First-principles data

According to PET-MAD-S 1.6 (machine-learned potential), Ni1 Si1 Zr2 (P-1, triclinic) has an energy relative to the Pmma order of -49.39 meV/atom.

At the r²SCAN level, ZrTaV4 (I-4m2) shows an energy relative to the Pmma order of 16.77 meV/atom.